First-principles data

Within PBEsol, an Au substitutional on Zn (12-fold site) in Ag1 Cu4 Zn8 [C2/m] (1 in 16) is found to have a substitution energy E$_{sub}$ of -0.08 eV.
A Sc substitutional on Nb in In1 Nb1 Pt6 [P4/mmm] (1 in 4) was studied in PBEsol+DMFT, where its highest long-lived on-site d-electron moment in the paramagnetic (PM) phase equals 0.036 μB and its largest instantaneous d-shell moment m$_{inst}$ equals 1.691 μB.
Within r2SCAN+rVV10, a Mo substitutional on Ag in silver tetracyanoborate [P-43m] (1 in 4) is found to have a calculated maximum gap around the Fermi energy of 1.551 eV.
Within PET-MAD-S 1.6 (machine-learned potential), chalcopyrite-type zinc tin antimonide is found to have an arithmetic mean of the Voigt and Reuss shear moduli of 24.22 GPa, an E$_{VRH}$ of 61.51 GPa, a c$_{11}$ of 65.89 GPa, a c$_{12}$ of 32.77 GPa, a c$_{13}$ of 34.29 GPa and a c$_{33}$ of 66.28 GPa.
The (11-20) face of Ca5 Mg1 [P-6m2] (7.6 Å film) was studied in r2SCAN+D3(BJ)-ATM, where its E$_{vac}$ − E$_{F}$ equals 2.67 eV.
Neutral In on the Pd site in In2 Pd1 Rh3 Y2 [P3m1] (32-atom cell, from the pure elements) was studied in r2SCAN, where its energy of formation equals 0.44 eV.
Hg substituting for Al in MgAl2O4 spinel [Fd-3m] (1 in 16) was studied in TM, where its net spin magnetization integrated over the cell equals 1 μB and its largest single-site spin moment (m$_{max}$) equals 0.186 μB.
Within PBEsol, Al4 B1 Ga1 P6 [Cm] is found to have an atomic volume of 18.8 Å³ per atom.
A neutral O-site vacancy in Fe1 Ni1 O6 Sr2 [Fm-3m] (40-atom cell) was studied in r2SCAN, where its mean radial displacement of the defect's first coordination shell (positive outward) equals 0.113 Å and its maximum atomic displacement in the host lattice equals 0.150 Å.
Within r2SCAN, Mg1 Rh1 Zr1 [Pnma] is found to have an electronic DOS in a window of about ±0.4 eV centered on the Fermi energy of 0.583 states/eV per atom.
Within PBEsol, a neutral Hf-site vacancy in Ba2 Hf1 Se4 [P2$_{1}$/m] (28-atom cell, from the pure elements) is found to have an energy of formation of 5.16 eV.
rock-salt gadolinium phosphide was studied in SCAN+rVV10, where its electronic DOS in a window of about ±0.2 eV centered on the Fermi energy equals 0.072 states/eV per atom, its spin polarization P close to the Fermi level equals 76.68 % and its largest single-site spin moment (m$_{max}$) equals 6.879 μB.
Within SCAN0, a Zr substitutional on Sc (site 1 of 2) in Ge1 Mg1 O6 Sc2 [R3] (1 in 14) is found to have a calculated maximum gap around the Fermi energy of 5.444 eV, a net spin magnetization integrated over the cell of 1 μB and a largest single-site spin moment (m$_{max}$) of 0.584 μB.
Within HSE06, a neutral B-site vacancy in B2 Ca1 Co3 [P6/mmm] (36-atom cell) is found to have an electronic DOS in a window of about ±0.4 eV centered on the Fermi energy of 0.249 states/eV per atom.
Ga2 In1 P2 Sb1 [Imm2] was studied in r2SCAN, where its ΔE$_{f}$ equals -0.31 eV per atom.
The (010) surface of SrCF [C2/m] (4.1 Å film) was studied in r2SCAN, where its electron affinity (EA) equals 1.25 eV.
Within r2SCAN, Si2Ge [P43212] is found to have a bulk modulus B$_{0}$ of 80 GPa.
The (001) surface of Cu4MnTe4 [I-42m] (5.9 Å film) was studied in r2SCAN, where its electronic DOS in a window of about ±0.2 eV centered on the Fermi energy equals 0.568 states/eV per atom, its spin polarization P close to the Fermi level equals 25.88 % and its largest single-site spin moment (m$_{max}$) equals 3.960 μB.
Within AM05, the (001) face of Se1 Te1 [P2$_{1}$2$_{1}$2$_{1}$] (11.2 Å film) is found to have a calculated lowest direct bandgap of 0.665 eV. Experimentally, bulk Se0.5Te0.5 (alloy, P3121) has an optical gap of 0.75 eV (approximate, nominal composition, optical absorption).
Within r2SCAN, a 2D form of Hf1 S1 Se9 Sn4 (remark: doubtful) is found to have an electron affinity (EA) of 5.56 eV.
Br1 F2 K3 [Immm] was studied in WC, where its calculated energy gap equals 4.75 eV.
Within mTASK, the (100) face of Ag1 Au1 Sc1 [P4/nmm] (5.3 Å film) is found to have an E$_{vac}$ − E$_{F}$ of 3.01 eV.
Within MEAM (force field), Co3 Fe3 Ni1 [R3m] is found to have a min. optical phonon freq. at Γ (imag. as negative) of 55.80 1/cm.
Within r2SCAN, Ga3 Hf3 Zn1 [C2/m] is found to have an atomic volume of 17.7 Å³ per atom.